Calculated properties

When KPt4BAs2 [P4/mmm] is calculated with r²SCAN, the total magnetic moment per atom is 0.0 μ_B/atom.
We ran PBE on K4BeAs2 [R-3m] and found that its computed E<sub>g</sub>^dir is 0.91 eV.
When CsVMoBr<sub>6</sub> [P3m1, #156] is calculated with r²SCAN+U, the volume is 37 Å3/atom.
We ran PBEsol+DMFT at 600 K with a fixed double counting, paramagnetic on NiSe [R3m, #160] and found that its DMFT-calculated electronic gap of the paramagnet is 0.0 eV, its DMFT mass enhancement 1/Z is 1.4, its DMFT Sommerfeld coefficient per mole of formula units is 3.6 mJ/(mol K²), its largest single-axis instantaneous local moment from dynamical mean-field theory is 1.05 μ_B and its maximum single-axis long-lived local moment of the paramagnetic phase from DMFT is 0.1 μ_B.
We ran DD-r²SCANH with spin-orbit coupling on KBr<sub>2</sub>F [P4/mmm, #123] and found that its energy by which the lowest direct gap exceeds the band gap with the DD-r2SCANH functional is 0.00 eV.
We ran r²SCAN on Cs<sub>2</sub>Ni<sub>3</sub>Sb<sub>4</sub> [Cmcm, #63] and found that its volume is 30 Å3/atom.
We ran r²SCAN on ThCr2Si2-type BaCu<sub>2</sub>S<sub>2</sub> and found that its density is 5.72 g/cc, its energy above the convex hull of competing phases is 12 meV/atom and its cohesive energy is 4.25 eV per atom.
When U<sub>2</sub>TaWN<sub>6</sub> [C2/m, #12] is calculated with r²SCAN, the E<sub>f</sub> is -1.3 eV per atom.
When Na<sub>2</sub>SnS<sub>3</sub> [C2/m, #12] is calculated with PBEsol, the density is 3.42 g/cc. In experiments on Na2SnS3 (α (low-temperature), monoclinic, C2/c), the density is 3.43 g/cm³ (calculated from X-ray cell).
We ran rev-vdW-DF2 on SiNCl [Pca21] and found that its computed energy gap is 5.3 eV.
When CsLiS [P2<sub>1</sub>3, #198] is calculated with r²SCAN, the E<sub>f</sub> is -1.3 eV per atom.
We ran optB86b-vdW on HgSe [C2/c, #15] and found that its total magnetic moment per atom is 0.0 μ_B/atom.